In experiments on unstrained Mn3Si (D0_3, Fm-3m), the ordered moment is 1.72 μB (for Mn, 4.2 K, C site). DFT-r2SCAN predicts that Heusler-type trimanganese silicide (biaxially strained by +0.5% in the (001) plane) has a density of states within about 0.2 eV of the Fermi energy of 0.572 states/eV per atom, an average Fermi velocity of 2.634 10⁵ m/s, a spin polarization P close to the Fermi level of 59.88 % and a highest spin moment of any atom of 2.871 μB.

TASK predicts that orthorhombic Cs2AuBi in Cmcm has an orientationally averaged effective hole mass (harmonic average) of 1.696 m_0.

r²SCAN+SOC predicts that hexagonal Cd4IrAuIn2 in P-6m2 has a density of states within about 0.2 eV of the Fermi energy of 0.248 states/eV per atom.

DFT-HSE06 gives triclinic Y4N2STeSe in P-1 (P-1-ordered, unlike-pair fraction 60%) a theoretical density of 4.972 g/cm3, a mean nearest-neighbour distance of 2.406 Å, an a of 7.044 Å, a b-axis length of 7.914 Å and a lattice parameter c of 8.013 Å.

optB86b-vdW gives Sr2CaBi2 in Cmc21 (+3% biaxial strain in the (001) plane, other dimensions held) (remark: doubtful: the gap is so narrow that the bands may be crossed or inverted) a calculated band gap Eg of 0.1 eV.

DFT-PBEsol predicts that tetragonal BaAgSeF in P4/nmm has a C13 of 44.15 GPa, a C33 of 64.94 GPa, a C44 of 31.80 GPa, a Hill-averaged Poisson ratio of 0.301, a longitudinal sound velocity vl (polycrystalline) of 3.687 km/s and a polycrystalline transverse sound velocity of 1.968 km/s.

DFT-r2SCAN predicts that Hf3B2N in P-3m1 (-1.2% uniaxial strain along [0001]) has an avg. transverse strain εT of 0.299 %.

DFT (LDA) predicts that Ru2PtNiAl4 in P4mm (on the lattice of Ru2CoNiAl4) has a density of states within about 0.2 eV of the Fermi energy of 0.375 states/eV per atom.

MACE-MPA-0 (machine-learned potential) gives AlZn2SbO6 in R3 (on the lattice of ScZn2SbO6) a bulk elastic modulus of 117 GPa.

DFT (LDA) predicts that hexagonal ordered Si0.5Sn0.5 in P6_3/mmc has a calculated band gap Eg of 0.0 eV.

DFT-r2SCAN gives Mo4IrRhCo2 in P4/mmm a ΔEf of 0.0 eV per atom.

DFT-PBEsol predicts that tetragonal Au2AgSb in P4/mmm has a bulk elastic modulus of 119 GPa.